When the reaction O-H* + HfCl4 → O-HfCl3* + HCl at a full inhibitor layer of butyl(dimethylamino)dimethylsilane (bound by SiMe2(nBu)(NMe2) + H* → SiC6H15* + C2H7N; 2.1 per nm²), less one molecule per cell, on a-SiO2 (4.1 OH/nm²) (1.45 nm² cell, gas at 10 Pa) is calculated with transition-state theory on rev-vdW-DF2//r²SCAN+rVV10 (remark: not checked against measurements; one patch of a glass that a learned potential made; the slab has a lower form; with estimated vibrations), the activation energy of the reaction from the adsorbed state, from the local Arrhenius slope at 250 °C is 0.52 eV, the decadic logarithm of the rate coefficient in s⁻¹ for reaction out of the adsorbed state at 250 °C is 8.1, the lg(k_rev/s⁻¹), T = 250 °C is 10.0 and the log10 of the reactive sticking coefficient at 250 °C is -2.2.

We ran transition-state theory on optB88-vdW//r²SCAN+rVV10 on the reaction [C4H10O3P]H* + HfI4 → [C4H10O3P]HfI3* + HI at a full inhibitor layer of butylphosphonic acid (bound by BuPO3H2 → PC4H10O3* + ½ H2; 5.7 per nm²) on pristine Ru(0001) (1.57 nm² cell, gas at 10 Pa) (remark: not checked against measurements; from a constrained structure, not a true saddle; the reference layer relaxed to a lower form; with estimated vibrations) and found that its activation energy of the reaction from the adsorbed state, from the local Arrhenius slope at 250 °C is 4.14 eV, its decadic logarithm of the rate coefficient in s⁻¹ for reaction out of the adsorbed state at 250 °C is -27.5 and its log10 of the reactive sticking coefficient at 250 °C is -38.4.

We ran transition-state theory on r²SCAN+rVV10 on the reaction MoO2Cl2 → MoO2Cl* + Cl* at a full inhibitor layer of 1-hexyne (bound by BuCCH → C6H9* + ½ H2; 5.6 per nm²) on bare TiN(100) slab (1.78 nm² cell, gas at 10 Pa) (remark: not checked against measurements; from a constrained structure, not a true saddle; the top may be a constrained point on the way into the layer; with estimated vibrations) and found that its activation energy of the reaction from the adsorbed state, from the local Arrhenius slope at 400 °C is 0.53 eV, its log10 of the prefactor of the reaction from the adsorbed state in s⁻¹ at 400 °C is 12.2, its decadic logarithm of the rate coefficient in s⁻¹ for reaction out of the adsorbed state at 400 °C is 8.2, its lg(k_rev/s⁻¹), T = 400 °C is -7.1 and its log10 of the reactive sticking coefficient at 400 °C is -5.4.

We ran transition-state theory on optB88-vdW//r²SCAN+rVV10 on the reaction Si(OH)(OtBu)3 → Si(OH)(OtBu)2* + OtBu* (Si(OH)(OtBu)3 = tris(tert-butoxy)(hydroxy)silane) on bare W(110) (1.13 nm² cell, gas at 10 Pa) (remark: r2SCAN+rVV10 missed its lab check on sticking probabilities; crowded by its periodic images; the adsorbed molecule has a nearly broken bond; with estimated vibrations) and found that its activation energy of the reaction from the adsorbed state, from the local Arrhenius slope at 250 °C is 0.05 eV and its decadic logarithm of the rate coefficient in s⁻¹ for reaction out of the adsorbed state at 250 °C is 12.3.

We ran transition-state theory on HSE06-D3(BJ)//r²SCAN+rVV10 on the reaction [C2H3O2]* + Ru(tmm)(CO)3 → [C2H3O2]Ru(tmm)(CO)2* + CO (Ru(tmm)(CO)3 = tricarbonyl(trimethylenemethane)ruthenium) at a full inhibitor layer of acetic acid (bound by AcOH + OH* → C2H3O2* + H2O; 5.4 per nm²), less one molecule per cell, on amorphous Al2O3 with 7.2 OH per nm² (1.11 nm² cell, gas at 10 Pa) (remark: not checked against measurements; an unconfirmed saddle; one patch of a glass that a learned potential made; the reference layer relaxed to a lower form; the slab has a lower form; with estimated vibrations) and found that its activation energy of the reaction from the adsorbed state, from the local Arrhenius slope at 250 °C is 1.88 eV, its decadic logarithm of the rate coefficient in s⁻¹ for reaction out of the adsorbed state at 250 °C is -6.1, its lg(k_rev/s⁻¹), T = 250 °C is 5.1 and its log10 of the reactive sticking coefficient at 250 °C is -18.9.

We ran transition-state theory on rev-vdW-DF2//r²SCAN+rVV10 on the reaction C6H6N* + H2O → aniline + OH* at a full inhibitor layer of aniline (bound by aniline + OH* → C6H6N* + H2O; 2.7 per nm²) on a-TiO2 (4.1 OH/nm²) (1.46 nm² cell, gas at 10 Pa) (remark: r2SCAN+rVV10 missed its lab check on layers' densities and losses; a lower path may exist; one patch of a glass that a learned potential made) and found that its activation energy of the reaction from the adsorbed state, from the local Arrhenius slope at 250 °C is 0.39 eV, its decadic logarithm of the rate coefficient in s⁻¹ for reaction out of the adsorbed state at 250 °C is 8.8, its lg(k_rev/s⁻¹), T = 250 °C is 5.6 and its log10 of the reactive sticking coefficient at 250 °C is -2.9.

When the reaction O-H* + WCl5 → O-WCl4* + HCl on a-HfO2 (6.7 OH/nm²) (1.19 nm² cell, gas at 10 Pa) is calculated with transition-state theory on optB88-vdW//r²SCAN+rVV10 (remark: r2SCAN+rVV10 missed its lab check on sticking probabilities; a higher saddle may lie on the way; includes a rearrangement of the surface; one patch of a glass that a learned potential made; other bonds change too; the saddle may be that of another motion; with estimated vibrations), the activation energy of the reaction from the adsorbed state, from the local Arrhenius slope at 250 °C is 0.75 eV and the decadic logarithm of the rate coefficient in s⁻¹ for reaction out of the adsorbed state at 250 °C is 4.7.

We ran transition-state theory on HSE06-D3(BJ)//r²SCAN+rVV10 on the reaction N-H* + MoO2(acac)2 → N-MoO2(acac)* + Hacac (MoO2(acac)2 = bis(acetylacetonato)dioxomolybdenum) on amorphous Si3N4 with surface densities of 4.3 NH2 and 4.3 NH per nm² (2.33 nm² cell, gas at 10 Pa) (remark: r2SCAN+rVV10 missed its lab check on sticking probabilities; a lower path may exist; its edge-sharing tetrahedra may be unusually reactive; one patch of a glass that a learned potential made; the slab has a lower form) and found that its activation energy of the reaction from the adsorbed state, from the local Arrhenius slope at 250 °C is 0.56 eV, its decadic logarithm of the rate coefficient in s⁻¹ for reaction out of the adsorbed state at 250 °C is 7.2, its lg(k_rev/s⁻¹), T = 250 °C is 9.7 and its log10 of the reactive sticking coefficient at 250 °C is -0.4.

When the reaction RuO4 → RuO3* + O* at a full inhibitor layer of acetylacetone (enol) (bound by Hacac → C5H7O2* + ½ H2; 2.7 per nm²) on pristine Cu(111) (1.48 nm² cell, gas at 10 Pa) is calculated with transition-state theory on optB88-vdW//r²SCAN+rVV10 (remark: not checked against measurements; the inhibitors move aside, over an unknown barrier; with estimated vibrations), the activation energy of the reaction from the adsorbed state, from the local Arrhenius slope at 250 °C is 0.76 eV, the decadic logarithm of the rate coefficient in s⁻¹ for reaction out of the adsorbed state at 250 °C is 5.9, the lg(k_rev/s⁻¹), T = 250 °C is 11.4 and the log10 of the forward rate per site in s⁻¹ at 250 °C, ignoring the reverse reaction is 4.2.

When the reaction [C4H12NSi]* + Ru(tmm)(CO)3 → [C4H12NSi]Ru(tmm)(CO)2* + CO (Ru(tmm)(CO)3 = tricarbonyl(trimethylenemethane)ruthenium) at a full inhibitor layer of bis(dimethylamino)dimethylsilane (bound by SiMe2(NMe2)2 + H* → SiC4H12N* + C2H7N; 1.9 per nm²) on model Ru native oxide: disordered RuO2 overlayer on Ru(0001), 3.8 OH per nm² (1.57 nm² cell, gas at 10 Pa) is calculated with transition-state theory on optB88-vdW//r²SCAN+rVV10 (remark: not checked against measurements; an unconfirmed saddle; its electronic state is in doubt; one patch of a glass that a learned potential made; with estimated vibrations), the activation energy of the reaction from the adsorbed state, from the local Arrhenius slope at 250 °C is 1.95 eV, the decadic logarithm of the rate coefficient in s⁻¹ for reaction out of the adsorbed state at 250 °C is -6.3, the lg(k_rev/s⁻¹), T = 250 °C is 6.7 and the log10 of the reactive sticking coefficient at 250 °C is -17.9.

When the reaction Ru(tmm)(CO)3 → Ru(tmm)(CO)2* + CO (Ru(tmm)(CO)3 = tricarbonyl(trimethylenemethane)ruthenium) at a full inhibitor layer of 3-hexyne (bound by hexyne + H* → C6H11*; 2.8 per nm²), less one molecule per cell, on Cu2O(100) with 5.6 bridging OH/nm² (model of native copper oxide) (1.43 nm² cell, gas at 10 Pa) is calculated with transition-state theory on HSE06-D3(BJ)//r²SCAN+rVV10 (remark: not checked against measurements; with estimated vibrations), the activation energy of the reaction from the adsorbed state, from the local Arrhenius slope at 250 °C is 2.25 eV, the decadic logarithm of the rate coefficient in s⁻¹ for reaction out of the adsorbed state at 250 °C is -9.9, the lg(k_rev/s⁻¹), T = 250 °C is 7.3 and the log10 of the reactive sticking coefficient at 250 °C is -19.9.

We ran transition-state theory on optB88-vdW//r²SCAN+rVV10 on the reaction O-H* + MoCl5 → O-MoCl4* + HCl at a full inhibitor layer of acetylacetone (enol) (bound by Hacac + OH* → C5H7O2* + H2O; 3.1 per nm²), less one molecule per cell, on a-Ta2O5 (4.7 OH/nm²) (1.27 nm² cell, gas at 10 Pa) (remark: not checked against measurements; one patch of a glass that a learned potential made; the slab has a lower form; with estimated vibrations) and found that its activation energy of the reaction from the adsorbed state, from the local Arrhenius slope at 400 °C is 0.65 eV, its decadic logarithm of the rate coefficient in s⁻¹ for reaction out of the adsorbed state at 400 °C is 8.3, its lg(k_rev/s⁻¹), T = 400 °C is 6.5, its decadic logarithm of the rate constant for release of the gaseous product from the surface in s⁻¹ at 400 °C is 12.9 and its log10 of the reactive sticking coefficient at 400 °C is 0.0.